{"formula": "MoN", "sg": "Pnma", "case": "bromine interstitial, lowest-energy site, Br kicks out N and occupies its site, Br coordinated by 6 Mo and 8 N, host N displaced off-lattice", "xc": "r2SCAN meta-GGA", "shortest bromine-molybdenum distance [Å]": 2.41, "shortest bromine-nitrogen distance [Å]": 2.72, "off-center displacement of Br from the vacancy at the nearest ideal N site [Å]": 0.02}